Calculated properties

Ru in P63/mmc, Be on Ru's site at the coherent twin boundary on (10-12) by DFT (r2SCAN) (remark: not checked against measurements; the reference site may not be converged) → segregation energy at the smaller site in the fault plane (negative = bound) -1.011 eV
one He atom on free-standing pristine monolayer InSe, at the top of the permeation barrier by r2SCAN+rVV10 → guest–midplane distance 2.11 Å, He Bader charge -0.08 e, minimum interatomic distance d_min between guest helium and the sheet's indium 2.50 Å, minimum interatomic distance d_min between guest helium and the sheet's selenium 2.50 Å, enlargement of the opening, measured as the mean in-plane movement of the guest's nearest neighbours away from it 0.11 Å, maximum displacement of the membrane atoms 0.14 Å
Si in Fd-3m, Sb on Si's site at the 90° Shockley partial, Burgers vector 1/6⟨112⟩, line along ⟨110⟩, glide plane (111), core structure: glide set, with the single-period reconstruction, one defect per 15.4 Å of line by DFT (r2SCAN) → dNN(Sb), bulk, q = +1 2.56 Å, Lowdin charge of Sb, bulk defect in charge state +1 0.34 e
reaction EtCpH* → (EtCp)* + H* on Co/Si-terminated CoSi2(110), EtCpH: 1-ethylcyclopentadiene by optB88-vdW//rev-vdW-DF2 (remark: the same calculation in rev-vdW-DF2 missed its lab check) → activation barrier relative to the adsorbed reactant 0.88 eV, transition-state energy referenced to the vapor-phase reactant -0.73 eV
InGaZnO4 in P2/m, Al on Ga's site next to Li on Zn's site, Ga and Zn ordered in rows, charge -1, atom: Li with 5 O at 1.95 to 2.47 Å, part of the defect by PBEsol ΔSCF on r2SCAN geometries (remark: such values missed their lab check, which had only other elements) → Li 1s core-level binding energy shift relative to substitutional Li on the Zn site in charge state -1 0.02 eV
charge-compensated La-doped tetragonal Hf0.5Zr0.5O2 (P42/nmc) with La on 12.5% of cation sites and vacancies on 3.12% of O sites, relaxed lattice parameters and positions (zero stress), one Hf14Zr14La4O62 SQS, no configurational averaging by r2SCAN+rVV10 (remark: the tetragonal cell is distorted, and is tetragonal only on average) → mean atomic charge of La from Bader analysis 2.15 e, mean atomic charge of Hf from Bader analysis 2.73 e, mean atomic charge of Zr from Bader analysis 2.69 e, mean atomic charge of O from Bader analysis -1.36 e
one platinum atom on an unsupported 1T-HfS2 monolayer with two sulfur vacancies, one on each side, at the closest possible distance by RPBE on r2SCAN+rVV10 geometries (remark: the same calculation in r2SCAN+rVV10 missed its lab check) → adsorption energy at the most stable site, relative to the isolated atom (positive = bound) 6.29 eV, ETS (through-sheet penetration, free atom = 0) -4.69 eV, energy change from an adatom on the pristine sheet to the most stable site -2.71 eV, saddle-point energy for permeation through the sheet, relative to an adatom on the pristine sheet -1.11 eV
reaction Co(iPr-amd)2(g) → Co(s) + HiPr-amd(g) + CH3CCH(g) + 2 CH3CN(g) + 1/2 C2H4(g) + 2 H2(g), HiPr-amd: N,N'-diisopropylacetamidine, iPr-amd: N,N'-diisopropylacetamidinate by RPBE//rev-vdW-DF2 (remark: this method missed its lab check, putting depositions too far uphill) → reaction energy without zero-point or thermal corrections 2.97 eV, ΔG at 200 °C with each gas at 1 bar -1.99 eV, ΔG at 300 °C with each gas at 1 bar -2.86 eV, ΔG at 400 °C with each gas at 1 bar -3.74 eV
a-SiO2 surface, OH coverage 4.1 nm⁻², etch step (*O)Si(OH)3 + H2O(g) → *OH + Si(OH)4(g) (H2O breaking the last Si-O back bond; once the site has reacted with 1 H2O), at one SiO₄ unit with initial-state Si–O distances of 1.61, 1.62, 1.63 and 1.64 Å, lateral cell area 1.45 nm² by transition-state theory on rev-vdW-DF2//r2SCAN+rVV10 (remark: r2SCAN+rVV10 missed its lab check on barriers; a higher saddle may lie on the way; one patch of a glass that a learned potential made; one site of one small amorphous model; the surface is metastable, as it has a lower form) → base-10 logarithm of the forward rate per unoccupied site in s⁻¹, from the gas at 1 Torr, 250 °C -6.2, base-10 logarithm of the forward rate per unoccupied site in s⁻¹, from the gas at 1 Torr, 600 °C -2.9, lg(k/s⁻¹) at 25 °C, reactant already adsorbed -12.7, lg(k/s⁻¹) at 250 °C, reactant already adsorbed -1.9, lg(k/s⁻¹) at 600 °C, reactant already adsorbed 3.9
Be-substituted polar orthorhombic HfO2 with Be on 6.25% of cation sites and 3.12% of the O sites vacant to compensate it, unstressed, a single quasi-random Hf30Be2O62 supercell, uniform P reversal in which polar and spacer layers trade places by DFT (PBEsol) (remark: not checked against measurements) → energy difference between the reversed and initial states at fixed dopant positions 6.5 meV per formula unit, spontaneous polarisation along c, taken as half the switched charge 41.8 μC/cm²
OH-bearing a-Al2O3 + 3.6 HCl(ads)/nm² in a rearranged geometry, lateral cell area of 1.11 nm² by r2SCAN+rVV10 (remark: a rebuilt layer, which a real surface needn't reach; one patch of a glass that a learned potential made) → mean QTAIM (Bader) atomic charge in the starting surface, surface O subsequently bonded to 1 added H -1.64 e, Q_Bader (mean, after modification) of surface O bonded to 1 added H -1.46 e, pre-modification average O–Al back-bond distance (bonds that remain unbroken) at surface O sites that bind 1 added H 1.881 Å, mean d(O–Al) of intact back bonds, post-modification, surface O with 1 added H 1.858 Å
CrB-type TaB, relaxed using the r2SCAN functional, c the shortest axis and b the longest by hybrid DFT (HSE06) → mean Fermi velocity vF 8.71 ×10⁵ m/s
gaseous V(NH2)4, name: tetraamidovanadium by ωB97M-V//ωB97X-D3(BJ) → V 3d character of the excess-electron orbital in the relaxed anion 67 %, N 2p character of the excess-electron orbital in the relaxed anion 26 %, proportion of the additional electron's orbital in the relaxed negative ion not described by the free atoms' occupied shells 4 %, RMS radius of the excess-electron orbital in the relaxed anion 1.4 Å
SrCeO3 with the ilmenite structure, at equilibrium lattice parameters by r2SCAN+rVV10 (remark: not checked against measurements; the ilmenite-type cell's phonons weren't tested) → total energy with respect to the perovskite phase 193.0 meV per formula unit
anatase polymorph of TiO2 with 1 O-site vacancy and substitution of 2 Ti by Nd per 8 formula units, stress-free P1 cell, most stable atomic arrangement found, axes from the ideal anatase lattice (a ≤ b), evaluated for a single domain at 0 K with strain clamped by DFT-LDA (remark: the same calculation in r2SCAN+rVV10 missed its lab check; the anatase cell is probably only metastable; the anatase cell is partly reconstructed) → εr along a between E = −1 and +1 MV/cm 21.1, ΔPa at E = 1 MV/cm (stiffer polarity) 1.78 μC/cm², stored energy density ∫E dP from 0 to 1 MV/cm along a, in the stiffer sense 0.88 J/cm³, induced polarization P_ind (1 MV/cm, E ∥ a, softer sense) 1.79 μC/cm², dielectric energy density under 1 MV/cm applied in the more polarizable sense along a 0.89 J/cm³
gaseous trifluoroacetic acid (CF3COOH), C atom (bonded to 2 O and C), isolated molecule by r2SCAN on r2SCAN+rVV10 geometries → atoms-in-molecules (AIM) charge on C in the ground state 1.72 e, atoms-in-molecules (AIM) charge on C with the core vacancy present and its charge counted 0.61 e
TiC in Fm-3m, interstitial Ag by RPBE on r2SCAN geometries (remark: not checked against measurements; it pushes an atom of C off its site) → solution energy of Ag relative to bulk Ag 7.40 eV
W self-diffusion along the Σ19 (116)[1-10] symmetric tilt grain boundary in bcc W by DFT (PBEsol) (remark: the same calculation in r2SCAN missed its lab check) → W vacancy migration energy along [1-10] 1.04 eV, W vacancy migration energy along [33-1] 1.18 eV, W self-interstitial migration energy along [1-10] 1.27 eV
product complex of the gas-phase ligand exchange Mo(CH2CHCH2)Cp(CO)2 + SiH2Cl2 → MoCpCl(CO)2 + SiH2ClCH2CHCH2, total electron spin 0 by ωB97X-D3(BJ) → silicon–carbon distance for the bond that the reaction forms 1.86 Å, Mayer bond order (MBO) of the Si–C bond created during the reaction 1.07
an isolated pair of neutral Xe and Os atoms, lowest electronic state found, relative to the separate atoms by scalar-relativistic LDA (remark: not checked against measurements) → pair potential V(r) at r = 0.4 Å 8688.1 eV, pair potential V(r) at r = 0.45 Å 6029.9 eV, pair potential V(r) at r = 0.5 Å 4335.6 eV, pair potential V(r) at r = 0.6 Å 2406.8 eV, pair potential V(r) at r = 0.7 Å 1386.8 eV, pair potential V(r) at r = 0.8 Å 822.8 eV
rock salt MgO, B–H defect pair (B_Mg–H_i), charge +2, Cs symmetry, local vibrational mode: the 2nd highest of 7, mainly a stretch of O-B by DFT (r2SCAN) (remark: its lab check passed, but had no case like this) → harmonic wavenumber ν̃ 1198 cm⁻¹, wavenumber ν̃ in the harmonic approximation for ²H on the defect's H site 1192 cm⁻¹, harmonic wavenumber ν̃ after ¹¹B → ¹⁰B isotope substitution of the defect boron atom 1240 cm⁻¹, harmonic LVM frequency with one ¹⁶O located 1.40 Å from the defect B replaced by ¹⁸O 1188 cm⁻¹
bare (110) face of molybdenum, MoCl5 adsorbed on a full inhibitor layer of benzenethiol (bound by PhSH → C6H5* + S* + ½ H2; 2.0 per nm²), less one molecule per cell,, lateral cell area: 1.54 nm² by rev-vdW-DF2//r2SCAN+rVV10 (remark: not checked against measurements) → adsorption energy for molecular (undissociated) adsorption, negative if favorable -6.26 eV
gaseous SnH2Me, name: dihydrido(methyl)tin by B2GP-PLYP-D3(BJ)//ωB97X-D3(BJ) (remark: not checked against measurements) → vertical IE 7.89 eV, adiabatic ionization energy 7.06 eV, EA_v 1.07 eV, adiabatic EA 1.68 eV, anion VDE 2.12 eV
Ti(OiPr)4 adsorbed on TiN(111), with a full layer of O in the places of the next N, and H on one O in three, molecular adsorbate, areal density 0.62 nm⁻² by vdW-DF2 (remark: an idealized termination) → min. d(Ti–O), adsorbate Ti to surface O 2.52 Å
amorphous HfO2 bearing 6.7 OH groups per square nanometer, N atom (bonded to 3 C; one of 2 alike) of intact adsorbed 1,3-dimethylimidazol-2-ylidene, at a coverage of 0.84/nm² by PBEsol ΔSCF on r2SCAN+rVV10 geometries (remark: its lab check passed, but had no case like this; one small patch, and a learned potential made the glass) → nitrogen 1s ionisation energy referred to the adsorbate-free surface's vacuum level after calibration against a single measured line 405.74 eV
Zr in P63/mmc, N trapped at a vacancy, N next to 5 Zr by DFT (r2SCAN) (remark: rough, from a coarse k-mesh) → relaxation volume -3.9 Å^3
Pt in place of one Ir atom 0.6 Å below the Si-terminated IrSi(011) surface, axes b < a < c by BEEF-vdW on rescaled rev-vdW-DF2 geometries (remark: the same calculation in rev-vdW-DF2 missed its lab check on pure metals) → substitutional formation energy E_form (Pt supplied by solid platinum, Ir removed to solid iridium) -0.33 eV, segregation energy E_seg with respect to the same type of site at a depth of 3.5 Å (negative if this site is favoured) -0.17 eV
gas-phase reaction AlHMe2 + NH3 → AlMe2(NH2) + H2 by ωB97M-V//PBE0-D3(BJ) (remark: not checked against measurements; the barrier from the reactants' complex may be much higher) → enthalpy of activation, ΔH‡, at T = 298 K for a single step, with separated reactants as the zero of enthalpy 3.6 kJ/mol, single-step Gibbs energy of the transition state relative to separated reactants at 298 K and 1 bar 49 kJ/mol, single-step Gibbs energy of the transition state relative to separated reactants at 500 K and 1 bar 80 kJ/mol, single-step Gibbs energy of the transition state relative to separated reactants at 700 K and 1 bar 109 kJ/mol
Al/Ir-terminated IrAl(110) with one Ir atom 4.4 Å below the surface replaced by Si by rev-vdW-DF2 → height h of Si above the top atoms of the bare surface -4.19 Å, displacement Δr of Si from its nominal lattice site 0.24 Å, d_min(Si–Al) 2.61 Å, d_min(Si–Ir) 2.72 Å, Si Bader charge -0.41 e, max. host atom displacement 0.16 Å
isolated neutral Fe–Se diatomic system, lowest state identified, atoms colliding head-on, vs. initial relative kinetic energy by scalar-relativistic LDA (remark: not checked against measurements) → distance of closest approach at 1 eV 1.589 Å, distance of closest approach at 3 eV 1.536 Å, distance of closest approach at 10 eV 1.411 Å, distance of closest approach at 30 eV 1.230 Å, distance of closest approach at 100 eV 0.996 Å, distance of closest approach at 300 eV 0.784 Å
a-In–Ga–Zn–O with cation ratio In:Ga:Zn = 2:1:2, O atom (bonded to 3 In and 1 Zn; to 2 In and 1 Zn without the defect; 3.89 Å from the defect) at an O vacancy holding one H (charge +1; as H on metal; the missing O was bonded to 1 In and 2 Ga; nearest metals Ga at 2.1 Å, Ga at 2.4 Å, In at 2.7 Å, Zn at 3.2 Å and Zn at 3.2 Å) by HSE06 on r2SCAN geometries (remark: such values missed their lab check; a learned potential made the glass) → C_Q(¹⁷O) -2.11 MHz
amorphous In-Ga oxide (In:Ga = 1:1), Ga atom (neighbours O at 1.89, 1.92, 1.96, 2.03 and 2.06 Å; nearest metal In at 3.09 Å; 2.54 Å from the defect) at interstitial H (charge +1; as a hydroxyl; nearest metals Ga at 2.5 Å, Ga at 2.7 Å, In at 2.7 Å, In at 2.7 Å and Ga at 2.8 Å) by HSE06 ΔSCF on r2SCAN geometries (remark: not checked against measurements; a learned potential made the glass; without the cell's charged background, about 0.2 eV higher per unit of positive charge) → Ga 2p BE shift vs. mean Ga BE of the defect-free film 0.56 eV